First-principles data

Compound	Space group	System	Method	Result
In₄BNP₄	R3m	ε_[0001] = -1.2%, uniaxial	DFT-r2SCAN	strain energy E_s 1.575 meV atom⁻¹; tension-positive uniaxial stress -1.976 GPa
Zn₄K₂Cs₂Sb₃P	Cm	[001] axis strained by +2.4%, remaining dimensions unchanged	DFT-r2SCAN	strain energy E_s 4.436 meV atom⁻¹; tension-positive uniaxial stress 1.897 GPa
BiBaSe₂F	P4/nmm	ε_[110] = +1.5%, uniaxial	SevenNet-0 (machine-learned potential)	strain energy E_s 1.115 meV atom⁻¹; tension-positive uniaxial stress 0.846 GPa
Hg₃ZnBeTe₅	Pm	-1% equibiaxial strain in (001)	DFT-PBEsol	strain energy E_s 1.571 meV atom⁻¹; mean in-plane normal stress in the tension-positive convention -0.793 GPa
Y6ScInN8	C2/m	+1% biaxial strain in the (001) plane	DFT-r2SCAN	strain energy E_s 3.084 meV atom⁻¹; mean in-plane normal stress in the tension-positive convention 3.692 GPa
γ-TeO2	P212121	+6.75% shear strain between [010] and [100]	DFT-r2SCAN	strain energy E_s 6.438 meV atom⁻¹; shear stress τ 1.925 GPa
skippenite (Bi₂Se₂Te)	-	ε_[0001] = +3.6%, uniaxial	GFN1-xTB (tight binding)	strain energy E_s 2.729 meV atom⁻¹; tension-positive uniaxial stress 0.839 GPa
C4HN5	P21/c	+2.4% biaxial strain in the (010) plane	rVV10	strain energy E_s 1.591 meV atom⁻¹; mean in-plane normal stress in the tension-positive convention 0.802 GPa